At the DFT (PBEsol) level, C1 Co6 Se1 Zn2 (space group No. 123) shows a density of 7.568 g/cm³, a mean distance to the nearest neighbour of 2.075 Å, a lattice constant a of 4.019 Å, a lattice constant c of 7.814 Å and a mean distance from the Co site to its first shell of neighbours of 1.956 Å. According to DFT (PBEsol), B3 aluminum monophosphide (ε_[110] = -1.6%, uniaxial) has a density of 2.374 g/cm³, a mean distance to the nearest neighbour of 2.357 Å, a shortest distance from Al to its first shell of neighbours of 2.357 Å, a longest distance from Al to its first shell of neighbours of 2.366 Å and a mean transverse strain of 0.418 %. When unstrained AlP (cubic, F-43m) is measured, the density is 2.4 g/cm³ (300 K). According to DFT (PBEsol), ScAlO3 (space group R3m) has a density of 3.843 g/cm³, a mean distance to the nearest neighbour of 1.911 Å, a lattice constant a of 3.206 Å, a lattice constant c of 17.46 Å and a mean distance from the Sc site to its 6 nearest neighbours of 2.118 Å. In the lab, ScAlO3 (perovskite, Pnma) shows a density of 4.28 g/cm³. At the DFT (PBE) level, ordered In0.5Ga1.5O3 (space group No. 148) (R-3 ordered phase, 12% dissimilar pairs) shows a density of 6.445 g/cm³, a mean distance to the nearest neighbour of 1.974 Å, a lattice constant a of 5.180 Å and a lattice constant c of 27.94 Å. At the DFT (PBEsol) level, C5 Nb4 W1 (space group No. 166) shows a density of 9.426 g/cm³, a mean distance to the nearest neighbour of 2.203 Å, a lattice constant a of 3.128 Å, a lattice constant c of 38.40 Å and a mean distance from the Nb site to its 6 nearest neighbours of 2.222 Å. According to DFT (PBE), GeGa2Te4 (space group I-4m2) has a density of 6.140 g/cm³, a mean distance to the nearest neighbour of 2.825 Å, a lattice constant a of 5.841 Å, a lattice constant c of 11.45 Å and a mean distance from the Ga site to its 6 nearest neighbours of 2.885 Å. According to DFT (PBE), K1 O2 Sb1 (space group No. 166) has a density of 4.694 g/cm³, a mean distance to the nearest neighbour of 2.492 Å, a lattice constant a of 3.545 Å, a lattice constant c of 18.81 Å and a mean distance from the Sb site to its 6 nearest neighbours of 2.393 Å. At the r2SCAN meta-GGA level, ordered Ge0.5Si0.5O2 (space group No. 216) shows a density of 2.431 g/cm³, a mean distance to the nearest neighbour of 1.622 Å, a lattice constant a of 7.663 Å and a mean distance from the Ge site to its 4 nearest neighbours of 1.714 Å. According to PBE+D3(BJ), silicon(IV) sulfide (space group No. 137) has a density of 2.489 g/cm³, a mean distance to the nearest neighbour of 2.154 Å, a lattice constant a of 3.352 Å, a lattice constant c of 10.95 Å and a mean distance from the Si site to its 4 nearest neighbours of 2.154 Å. Experiment gives SiS2 (Ibam) a density of 2.02 g/cm³ (298 K). At the DFT-LDA level, La1 Si6 (space group No. 63) shows a density of 4.044 g/cm³, a mean distance to the nearest neighbour of 2.459 Å, a lattice constant c of 11.18 Å and a mean distance from the La site to its 18 nearest neighbours of 3.312 Å. At the DFT (PBEsol) level, Bi2 Li1 P1 Pt4 (space group No. 123) shows a density of 10.82 g/cm³, a mean distance to the nearest neighbour of 2.567 Å, a lattice constant a of 3.882 Å, a lattice constant c of 12.59 Å and a mean distance from the Pt site to its 2 nearest neighbours of 2.420 Å. At the DFT (PBEsol) level, cubic CsPbF3 (space group Pm-3m) (+1.5% biaxial strain in the (001) plane) shows a density of 5.804 g/cm³, a mean distance to the nearest neighbour of 2.614 Å, a shortest distance from F to its first shell of neighbours of 2.390 Å, a longest distance from F to its first shell of neighbours of 2.438 Å and a strain normal to the (001) plane of -0.512 %. As measured, unstrained CsPbF3 (Pm-3m) has a density of 6 g/cm³. According to DFT (PBE), CsCl-type ruthenium monosilicide has a density of 8.470 g/cm³, a mean distance to the nearest neighbour of 2.543 Å, a lattice constant a of 2.936 Å and a mean distance from the Si site to its 8 nearest neighbours of 2.543 Å. In the lab, it shows a density of 8.5 g/cm³ (β, B2) and a = 2.9 Å (α, CsCl type). According to DFT (PBEsol), F6 Nb1 Zr1 (space group No. 225) (+3% equibiaxial strain in (001)) has a density of 3.351 g/cm³, a mean distance to the nearest neighbour of 2.079 Å, a shortest distance from Zr to its first shell of neighbours of 2.048 Å, a longest distance from Zr to its first shell of neighbours of 2.109 Å and a strain normal to the (001) plane of -0.433 %. At the DFT (PBEsol) level, Ca1 O2 Sn1 (space group No. 51) shows a density of 5.212 g/cm³, a mean distance to the nearest neighbour of 2.239 Å, a lattice constant a of 4.731 Å, a lattice constant b of 4.763 Å, a lattice constant c of 5.395 Å and a mean distance from the Sn site to its 5 nearest neighbours of 2.353 Å. According to DFT (PBEsol), tin(IV) oxide (space group No. 74) has a density of 3.854 g/cm³, a mean distance to the nearest neighbour of 1.973 Å, a lattice constant a of 4.018 Å, a lattice constant b of 12.86 Å, a lattice constant c of 10.05 Å and a mean distance from the Sn site to its 4 nearest neighbours of 2.005 Å. Measurements on SnO2 (tetragonal, P42/mnm) find a density of 6950 kg/m³ (293 K).